Calculated properties

| compound | case | theory | remark | result |
|---|---|---|---|---|
| freestanding (110)-oriented tetragonal Hf0.5Zr0.5O2 (P42/nmc) thin film with a thickness of 2 cation layers | (a, b, c) = (3.6, 3.6, 5.2) Å for indexing, Hf/Zr/Hf/Zr plane sequence, bare slab, symmetry-restricted | r2SCAN+rVV10 | not checked against measurements; keeps its phase only while its symmetry is held | average bond length in cation layer 1 from the surface (averaged over both surfaces) 2.096 Å |
| the gas-phase dissociative electron attachment e⁻ + PO2Cl → POCl⁻ + O | - | B2GP-PLYP-D3(BJ)//ωB97X-D3(BJ) | not checked against measurements | thermochemical onset at 0 K 3.47 eV |
| dissociative electron capture by gaseous MnCl2 to give MnCl + Cl⁻ | - | PBE0-D3(BJ)//ωB97X-D3(BJ) | not checked against measurements | thermochemical onset at 0 K 0.96 eV |
| ligand-exchange pathway from TaBr5 + SiH2Cl2 to TaBr4Cl + SiH2BrCl in the gas phase | - | ωB97M-V//ωB97X-D3(BJ) | not checked against measurements | activation enthalpy at 298 K relative to the separated reactants on the singlet surface 62.8 kJ mol⁻¹ |